Relaxed structures from a DFT study of Ge on Ga's site at the perfect screw dislocation in GaAs (F-43m)

They can include metastable forms and reference structures, such as a clean host or a free molecule. Learned potentials proposed many of the starting structures, and made any amorphous part.

The defect in the dipole's cell (As288Ga287Ge, charge -1), relaxed in r2SCAN:
576
Lattice="21.2493 -19.6576 2.0034 20.655 19.6576 -2.0062 0 0 16.0337" pbc="T T T"
Ga 30.108 10.228 -0.965
As 13.842 9.351 -0.757
Ga 13.839 6.897 -0.683
As 27.779 9.454 -0.75
As 25.469 6.179 -0.56
Ga 16.157 10.181 -0.599
Ga 23.126 10.26 -0.565
As 16.157 12.633 -0.564
Ga 25.431 13.56 -0.59
As 18.512 6.122 -0.507
Ga 20.822 6.964 -0.488
As 20.813 9.419 -0.529
As 23.117 12.717 -0.504
Ga 18.464 13.476 -0.471
Ga 18.54 3.67 -0.364
As 18.442 15.93 -0.324
Ga 20.738 16.785 -0.29
Ga 40.716 0.398 0.03
As 20.656 19.234 -0.024
Ga 33.777 0.289 0.052
Ga 5.787 0.485 0.115
As 25.705 -3.652 0.373
Ga 14.121 -2.956 0.382
Ga 28.022 -2.806 0.442
Ga 30.013 0.525 0.404
As 5.687 2.925 0.387
Ga 35.984 3.617 0.455
Ga 8.002 3.7 0.619
As 11.853 -3.884 0.695
As 33.694 2.743 0.653
As 8.009 6.167 0.729
As 30.414 -6.926 0.818
Ga 11.811 -6.3 0.777
Ga 31.291 6.945 0.912
As 10.338 9.407 0.971
As 31.291 9.406 0.991
As 9.46 -6.973 1.125
Ga 10.33 6.947 1.056
Ga 32.728 -6.13 1.187
As 32.717 -3.657 1.236
As 28.942 6.252 1.237
Ga 12.671 10.177 1.204
As 12.726 2.785 1.327
Ga 28.945 3.827 1.3
Ga 26.616 10.281 1.292
As 15.019 6.087 1.365
Ga 24.303 6.997 1.45
As 17.328 9.375 1.422
As 24.297 9.454 1.423
As 26.617 12.743 1.365
Ga 14.991 13.442 1.433
Ga 7.041 -2.767 1.531
Ga 15.031 3.631 1.515
As 21.99 6.155 1.525
Ga 17.334 6.921 1.473
Ga 19.64 10.215 1.475
As 19.631 12.669 1.526
Ga 21.938 13.514 1.525
As 4.741 -3.638 1.588
Ga 35.04 -2.931 1.598
As 26.653 2.919 1.589
As 10.711 -0.567 1.66
As 19.708 2.849 1.678
Ga 22.011 3.699 1.662
As 21.904 15.967 1.683
Ga 12.944 0.37 1.916
Ga 26.591 0.457 1.886
As 17.499 -0.455 2.019
As 34.974 -0.49 2.015
As 24.334 -0.396 1.987
Ga 2.278 0.439 2.009
Ga 19.792 0.402 1.961
Ga 37.265 0.375 2.05
As 6.957 -0.332 2.098
As 20.002 -16.807 2.301
Ga 22.304 -15.954 2.313
As 22.201 -3.689 2.283
Ga 17.57 -2.906 2.27
Ga 24.506 -2.837 2.313
As 22.283 -13.498 2.448
As 19.925 -6.986 2.441
Ga 22.236 -6.142 2.44
As 15.269 -3.754 2.403
As 37.181 2.819 2.406
Ga 4.531 3.732 2.409
Ga 17.627 -12.74 2.501
Ga 24.594 -12.659 2.517
As 17.622 -10.282 2.548
As 24.594 -10.201 2.544
Ga 19.935 -9.442 2.493
Ga 15.279 -6.208 2.54
As 15.315 -13.577 2.606
As 26.913 -6.899 2.595
As 29.264 -3.619 2.585
Ga 10.611 -2.914 2.614
Ga 26.908 -9.354 2.672
As 9.174 3.014 2.721
Ga 32.509 3.634 2.748
Ga 12.965 -9.481 2.765
As 12.969 -7.03 2.777
Ga 29.247 -6.091 2.766
As 32.466 6.1 2.856
Ge 29.97 0.612 3.006
Ga 30.113 10.247 3.046
Ga 9.075 0.609 3.068
As 11.524 6.108 3.13
As 33.928 -7.032 3.188
Ga 8.29 -6.1 3.192
Ga 11.523 3.642 3.226
Ga 31.575 -2.919 3.283
As 30.123 3.032 3.297
Ga 13.846 6.909 3.328
Ga 27.771 7.027 3.279
As 13.841 9.364 3.252
As 27.779 9.478 3.274
As 8.315 -3.629 3.366
Ga 16.159 10.182 3.41
Ga 23.123 10.253 3.444
As 16.157 12.635 3.448
Ga 25.428 13.55 3.412
As 18.504 6.111 3.503
As 25.461 6.193 3.453
Ga 20.816 6.956 3.52
As 20.81 9.411 3.479
As 23.115 12.709 3.503
Ga 18.465 13.478 3.539
As 36.235 -3.765 3.576
As 16.216 2.81 3.582
Ga 18.528 3.656 3.648
Ga 25.475 3.739 3.575
Ga 38.531 -2.91 3.704
Ga 3.547 -2.832 3.652
As 23.174 2.891 3.689
As 18.44 15.931 3.689
Ga 20.736 16.788 3.723
As 27.848 -0.326 3.912
As 38.482 -0.46 3.985
As 3.386 -0.393 3.995
As 20.944 -0.426 3.992
Ga 16.262 0.371 3.963
Ga 23.215 0.442 3.963
Ga 40.763 0.399 4.025
As 20.652 19.236 4.011
As 13.934 -0.482 4.068
Ga 5.652 0.441 4.078
Ga 33.899 0.377 4.092
As 23.478 -16.77 4.293
Ga 18.831 -15.997 4.342
As 18.734 -3.729 4.29
Ga 21.034 -2.875 4.256
As 31.646 -0.583 4.323
Ga 18.76 -6.183 4.439
As 25.7 -3.627 4.383
Ga 14.078 -2.927 4.389
As 5.708 2.909 4.397
As 18.804 -13.539 4.483
As 25.761 -13.472 4.528
Ga 21.115 -12.695 4.462
As 21.107 -10.238 4.5
Ga 23.422 -9.395 4.532
As 16.451 -7.024 4.531
As 23.415 -6.936 4.47
Ga 28.021 -2.789 4.455
Ga 35.991 3.628 4.473
Ga 16.455 -9.48 4.569
Ga 25.733 -6.091 4.556
Ga 14.142 -12.769 4.655
Ga 28.075 -12.65 4.696
As 14.142 -10.314 4.721
As 28.078 -10.198 4.699
As 11.745 -3.662 4.681
As 33.681 2.79 4.67
Ga 7.995 3.835 4.679
As 30.416 -6.964 4.835
Ga 11.759 -6.148 4.777
As 7.986 6.255 4.753
Ga 30.407 -9.418 4.925
Ga 31.281 6.941 4.924
As 10.341 9.41 4.983
As 31.287 9.402 4.995
As 9.452 -6.946 5.141
Ga 10.334 6.956 5.063
Ga 32.768 -6.281 5.177
As 32.804 -3.858 5.23
As 28.948 6.191 5.241
Ga 12.674 10.17 5.23
Ga 26.602 10.294 5.306
As 12.719 2.735 5.367
Ga 28.927 3.738 5.376
As 15.013 6.072 5.378
As 17.326 9.371 5.431
As 24.291 9.452 5.435
As 26.6 12.745 5.381
Ga 14.989 13.441 5.446
Ga 7.061 -2.809 5.506
Ga 15.028 3.609 5.536
As 21.984 6.157 5.536
Ga 17.329 6.913 5.484
Ga 24.294 6.997 5.466
Ga 19.64 10.214 5.485
As 19.634 12.67 5.534
Ga 21.944 13.517 5.533
As 4.748 -3.655 5.589
Ga 35.08 -2.958 5.589
As 26.622 2.93 5.597
Ga 9.039 0.558 5.676
As 19.706 2.85 5.686
Ga 22.008 3.704 5.674
As 21.916 15.973 5.689
Ga 19.773 0.4 5.945
Ga 26.684 0.49 5.9
As 17.492 -0.462 5.969
As 35.11 -0.513 5.978
As 6.831 -0.387 6.029
As 24.394 -0.381 5.982
Ga 37.361 0.365 6.036
Ga 12.85 0.33 6.133
Ga 2.285 0.438 6.06
As 20.011 -16.809 6.31
Ga 22.31 -15.96 6.319
As 22.203 -3.684 6.296
Ga 17.56 -2.91 6.267
Ga 24.506 -2.825 6.333
As 15.261 -3.762 6.385
As 37.191 2.803 6.409
Ga 4.529 3.73 6.393
As 22.287 -13.504 6.456
Ga 17.628 -12.737 6.512
Ga 24.597 -12.662 6.527
Ga 19.935 -9.44 6.505
As 19.925 -6.983 6.454
Ga 15.276 -6.215 6.536
Ga 22.237 -6.139 6.452
As 15.315 -13.57 6.625
As 17.622 -10.279 6.562
As 24.589 -10.208 6.552
As 26.902 -6.927 6.599
As 29.228 -3.656 6.579
Ga 12.96 -9.483 6.741
Ga 26.908 -9.384 6.675
As 12.959 -7.028 6.725
As 9.169 2.873 6.654
Ga 29.226 -6.116 6.768
Ga 10.61 -3.014 6.829
Ga 32.434 3.638 6.805
As 31.633 -0.569 6.946
As 32.459 6.105 6.866
Ga 31.573 -3.008 7.126
As 10.695 -0.589 7.085
As 11.507 6.106 7.136
Ga 30.107 10.234 7.056
As 33.928 -7.046 7.23
Ga 8.269 -6.106 7.215
Ga 11.479 3.644 7.203
As 30.107 2.909 7.317
Ga 13.839 6.896 7.338
Ga 27.767 7.029 7.264
As 13.841 9.349 7.267
As 27.774 9.474 7.27
As 8.273 -3.649 7.407
Ga 16.156 10.179 7.419
Ga 25.431 13.559 7.432
As 18.512 6.122 7.515
As 25.461 6.187 7.461
Ga 20.822 6.964 7.535
As 20.812 9.419 7.492
Ga 23.126 10.261 7.456
As 16.154 12.632 7.457
As 23.117 12.718 7.517
Ga 18.462 13.475 7.547
As 36.23 -3.768 7.597
As 16.241 2.816 7.601
Ga 25.475 3.733 7.614
Ga 38.523 -2.914 7.718
Ga 3.562 -2.826 7.656
As 23.17 2.889 7.698
Ga 18.541 3.67 7.659
As 18.44 15.927 7.698
Ga 20.736 16.783 7.728
As 27.745 -0.403 7.944
Ga 33.79 0.308 7.928
Ga 23.211 0.437 7.949
As 38.451 -0.469 8.028
As 3.489 -0.382 8.016
As 20.92 -0.421 7.991
Ga 16.428 0.38 7.972
Ga 40.727 0.396 8.049
As 20.653 19.232 8
As 14.186 -0.504 8.058
Ga 5.79 0.484 8.135
Ga 29.932 0.598 8.23
As 23.474 -16.769 8.308
As 18.721 -3.722 8.297
Ga 21.024 -2.87 8.264
Ga 18.833 -15.997 8.35
Ga 18.751 -6.178 8.448
As 25.686 -3.661 8.388
Ga 14.123 -2.954 8.4
As 5.688 2.924 8.406
As 18.805 -13.542 8.49
As 25.762 -13.473 8.541
Ga 21.114 -12.7 8.468
As 21.105 -10.245 8.507
Ga 23.418 -9.405 8.542
As 16.439 -7.016 8.541
As 23.406 -6.951 8.479
Ga 28.002 -2.828 8.479
Ga 35.968 3.598 8.47
Ga 16.446 -9.474 8.58
Ga 25.721 -6.113 8.563
As 33.661 2.729 8.65
Ga 8.002 3.701 8.638
Ga 14.13 -12.75 8.668
Ga 28.069 -12.631 8.74
As 14.124 -10.285 8.729
As 28.074 -10.185 8.725
As 11.854 -3.882 8.713
As 8.009 6.166 8.748
As 30.404 -6.958 8.84
Ga 11.812 -6.297 8.795
Ga 30.408 -9.414 8.936
Ga 31.288 6.951 8.939
As 10.335 9.409 8.994
As 31.292 9.411 9.009
As 9.461 -6.968 9.143
Ga 10.329 6.949 9.076
Ga 32.73 -6.194 9.173
As 32.742 -3.746 9.198
As 28.939 6.257 9.241
Ga 12.665 10.19 9.225
As 12.726 2.787 9.347
Ga 28.952 3.835 9.325
Ga 26.617 10.28 9.321
As 15.017 6.093 9.389
As 17.325 9.379 9.443
As 24.297 9.455 9.445
As 26.618 12.742 9.388
Ga 14.977 13.457 9.445
Ga 15.03 3.636 9.536
As 21.992 6.155 9.547
Ga 17.332 6.924 9.493
Ga 24.304 7 9.475
Ga 19.637 10.218 9.495
As 19.626 12.672 9.547
Ga 21.934 13.515 9.544
As 4.741 -3.639 9.609
Ga 35.04 -2.933 9.588
Ga 7.041 -2.767 9.55
As 26.663 2.902 9.594
As 10.711 -0.566 9.678
As 19.712 2.849 9.701
Ga 22.015 3.699 9.69
As 21.9 15.967 9.704
Ga 12.945 0.371 9.935
Ga 26.608 0.431 9.921
As 17.502 -0.454 10.043
As 34.896 -0.502 9.968
As 24.336 -0.398 9.994
Ga 2.275 0.437 10.03
Ga 19.796 0.402 9.992
Ga 37.206 0.354 10.033
As 6.958 -0.332 10.118
As 20.002 -16.811 10.323
Ga 22.303 -15.956 10.333
As 22.198 -3.693 10.299
Ga 17.571 -2.905 10.291
Ga 24.503 -2.838 10.338
As 15.27 -3.753 10.421
As 37.154 2.799 10.424
Ga 4.53 3.733 10.427
As 22.28 -13.502 10.467
Ga 17.62 -12.75 10.518
Ga 24.59 -12.664 10.535
Ga 19.931 -9.447 10.511
As 19.921 -6.991 10.458
Ga 22.232 -6.145 10.459
As 15.305 -13.59 10.622
As 17.618 -10.289 10.565
As 24.589 -10.207 10.561
As 26.904 -6.913 10.609
Ga 15.28 -6.207 10.559
As 29.263 -3.642 10.572
Ga 10.612 -2.913 10.632
Ga 26.901 -9.362 10.689
Ga 30.111 0.581 10.735
As 9.175 3.016 10.739
Ga 12.967 -9.479 10.785
As 12.97 -7.029 10.795
Ga 29.231 -6.092 10.776
Ga 32.471 3.628 10.793
As 32.477 6.097 10.869
Ga 31.597 -2.862 11.15
Ga 9.075 0.611 11.087
As 11.522 6.113 11.149
Ga 30.115 10.243 11.067
As 33.912 -7.019 11.215
Ga 8.29 -6.1 11.213
Ga 11.523 3.647 11.245
As 30.132 2.972 11.254
Ga 13.841 6.923 11.349
Ga 27.788 7.003 11.306
As 13.833 9.383 11.278
As 27.786 9.461 11.296
As 8.316 -3.629 11.384
Ga 16.152 10.195 11.428
Ga 25.427 13.549 11.432
As 18.505 6.112 11.521
As 25.471 6.184 11.47
Ga 20.817 6.957 11.539
As 20.809 9.413 11.498
Ga 23.122 10.254 11.464
As 16.143 12.649 11.465
As 23.114 12.709 11.521
As 36.212 -3.753 11.593
As 16.217 2.81 11.601
Ga 25.499 3.727 11.585
Ga 18.453 13.487 11.557
Ga 38.509 -2.907 11.717
Ga 3.543 -2.833 11.672
As 23.192 2.885 11.709
Ga 18.529 3.657 11.667
As 18.423 15.94 11.707
Ga 20.722 16.791 11.74
As 27.96 -0.309 11.859
As 38.435 -0.459 11.988
As 3.385 -0.394 12.015
As 20.969 -0.424 12.017
Ga 16.263 0.371 11.984
Ga 23.252 0.435 11.989
Ga 40.727 0.396 12.034
As 20.633 19.239 12.021
As 31.535 -0.685 12.132
As 13.935 -0.482 12.087
Ga 33.748 0.265 12.094
Ga 5.651 0.442 12.097
As 23.477 -16.771 12.312
As 18.739 -3.728 12.308
Ga 21.041 -2.874 12.276
Ga 18.808 -16.008 12.359
As 25.721 -3.629 12.39
Ga 14.079 -2.927 12.407
Ga 28.037 -2.74 12.429
As 5.708 2.91 12.414
As 18.794 -13.549 12.501
As 25.761 -13.47 12.546
Ga 21.106 -12.701 12.48
As 21.104 -10.243 12.517
Ga 23.419 -9.397 12.549
As 16.453 -7.024 12.548
As 23.416 -6.939 12.486
Ga 18.762 -6.182 12.457
Ga 35.943 3.598 12.496
Ga 16.456 -9.48 12.587
Ga 25.733 -6.086 12.569
Ga 14.142 -12.769 12.674
Ga 28.075 -12.644 12.714
As 14.145 -10.315 12.738
As 28.079 -10.192 12.715
As 11.745 -3.663 12.699
As 33.647 2.724 12.684
Ga 7.996 3.839 12.696
As 30.416 -6.942 12.849
Ga 11.76 -6.149 12.796
As 7.988 6.261 12.771
Ga 30.404 -9.395 12.942
Ga 31.289 6.925 12.942
As 10.339 9.426 12.999
As 31.289 9.391 13.013
Ga 10.333 6.968 13.08
As 9.453 -6.949 13.16
Ga 32.759 -6.21 13.204
As 32.763 -3.794 13.221
As 28.971 6.136 13.261
Ga 12.665 10.206 13.256
Ga 26.607 10.285 13.323
As 12.719 2.736 13.383
Ga 28.984 3.656 13.376
As 15.012 6.075 13.392
As 17.324 9.375 13.444
As 26.602 12.738 13.398
Ga 7.06 -2.809 13.523
Ga 17.328 6.917 13.499
Ga 24.3 6.99 13.479
As 24.294 9.448 13.451
Ga 19.638 10.218 13.5
As 19.631 12.674 13.548
Ga 14.979 13.459 13.469
Ga 21.941 13.52 13.548
As 4.747 -3.655 13.607
Ga 35.04 -2.934 13.608
As 26.654 2.917 13.608
Ga 15.027 3.611 13.551
As 21.988 6.155 13.551
Ga 9.038 0.559 13.692
As 19.712 2.849 13.702
Ga 22.017 3.701 13.685
As 21.912 15.976 13.702
Ga 26.79 0.476 13.855
As 17.5 -0.463 13.986
As 35.044 -0.499 14.018
As 6.831 -0.388 14.046
As 24.469 -0.38 14.004
Ga 19.783 0.399 13.962
Ga 37.299 0.35 14.048
Ga 12.848 0.33 14.149
Ga 2.271 0.439 14.073
As 19.998 -16.812 14.324
Ga 22.3 -15.961 14.334
As 22.219 -3.681 14.312
Ga 17.563 -2.911 14.284
Ga 24.528 -2.825 14.338
As 15.263 -3.762 14.402
As 37.178 2.798 14.424
Ga 4.527 3.733 14.408
As 22.285 -13.504 14.472
Ga 17.616 -12.747 14.53
Ga 24.596 -12.657 14.543
Ga 19.933 -9.442 14.522
As 19.929 -6.984 14.471
Ga 22.242 -6.137 14.468
As 15.304 -13.59 14.642
As 17.62 -10.285 14.579
As 24.594 -10.201 14.568
As 26.916 -6.908 14.612
Ga 15.277 -6.217 14.553
As 29.262 -3.597 14.577
Ga 26.914 -9.367 14.69
As 12.96 -7.03 14.742
As 9.169 2.873 14.67
Ga 12.96 -9.487 14.758
Ga 29.238 -6.058 14.775
Ga 10.609 -3.015 14.845
Ga 32.439 3.592 14.825
As 32.46 6.075 14.886
Ga 31.597 -2.843 15.147
As 10.694 -0.589 15.101
As 31.705 -0.424 15.126
As 11.508 6.107 15.149
Ga 8.269 -6.109 15.232
Ga 11.478 3.645 15.218
As 33.912 -7.002 15.262
Ga 27.783 7.002 15.271
As 8.272 -3.651 15.423
As 30.12 2.845 15.398
As 36.21 -3.751 15.617
As 16.241 2.814 15.613
Ga 25.486 3.725 15.614
Ga 38.505 -2.905 15.741
Ga 3.559 -2.824 15.671
As 23.179 2.886 15.711
Ga 23.241 0.434 15.95
As 38.434 -0.458 16.039
As 3.484 -0.38 16.026
As 20.941 -0.42 16.004
As 27.802 -0.379 16.008
Ga 16.426 0.378 15.983
As 14.184 -0.506 16.071
As 23.471 -16.766 16.322
As 18.727 -3.721 16.312
Ga 21.031 -2.869 16.276
Ga 18.818 -16 16.365
As 18.803 -13.543 16.507
Ga 21.112 -12.699 16.484
As 21.108 -10.243 16.524
As 23.414 -6.946 16.496
Ga 18.753 -6.177 16.463
As 25.764 -13.468 16.556
Ga 16.444 -9.476 16.596
Ga 23.421 -9.4 16.557
As 16.44 -7.017 16.557
Ga 25.731 -6.105 16.575
Ga 14.124 -12.76 16.683
As 14.123 -10.292 16.746
As 28.08 -10.172 16.74
Ga 28.072 -12.622 16.756
Ga 30.412 -9.39 16.952
